Simulation summary

[HSE] KGeBiI6 in P312: calculated direct band gap = 3.066 eV
[v2-sregTM] Ba5YC6 in C2/m, on the lattice of Ba5YO6: calculated VBM–CBM gap = 0.00 eV
[SevenNet-0 (machine-learned potential)] Ca2Cu3PdGe2P2 in C2, +2.4% biaxial strain in the (001) plane, other dimensions held: total energy per atom referenced to zero strain = 9.589 meV per atom, direction-averaged in-plane stress σ_ip (positive for tension) = 3.582 GPa
[DFT-LDA] TaMnAu6 in C2/m (remark: doubtful: it includes the strain energy of another functional's geometry): formation energy = 0.05 eV/atom
[RPA@r2SCAN] SnAl₄Pt in P4/mmm: formation energy = -0.43 eV/atom
[PET-OMAD-S (machine-learned potential)] Y6ScGaN8 in P2/m: bulk modulus = 167 GPa
[GGA-PBEsol] ordered PbS₀.₂₅Te₀.₇₅ in R3m: elastic stiffness constant C44 = 32.55 GPa, Poisson's ratio from the Hill-averaged bulk and shear moduli = 0.273, longitudinal sound velocity v_l (polycrystalline) = 2.833 km s⁻¹, polycrystalline shear wave velocity = 1.583 km s⁻¹, elastic Debye temperature θ_D = 164.6 K
[optB86b-vdW] Sn₂Ag₅ in P4/mmm: formation energy = 0.07 eV/atom
[r²SCAN] CdBa₂O₃ in I4/mmm: elastic Debye temperature θ_D = 272.7 K
[HSE] Ge4SeTe3 in Pmc21, -1.5% biaxial strain in the (001) plane: calculated direct band gap = 0.755 eV
[HSE] Zr4GaB in P4/mcc: calculated VBM–CBM gap = 0.00 eV
[GGA-PBEsol] SrCoHgGa2 in P4/mmm (remark: doubtful: two programs disagree under PBEsol): refractive index at a wavelength of 589 nm = 4.034